PBEsol ΔSCF on r2SCAN+rVV10 geometries run on amorphous HfO2 surface at a coverage of 6.7 OH per nm², surface O atom (bonded to 2 Hf, and to Hf of the adsorbate; 0.8 Å below the adsorbate-free surface's top heavy atom) beside reacted Hf(NEtMe)4 (turned into C12H33HfN4 (with H from the slab, on O)), coverage = 0.42/nm2 (remark: its lab check passed, but had no case like this; one small patch, and a learned potential made the glass; other products may be lower) finished: O 1s BE (vs. E_vac of the adsorbate-free surface, one-point calibration to experiment) = 534.57 eV, O 1s chemical shift referenced to the substrate's own O 1s line = 0.05 eV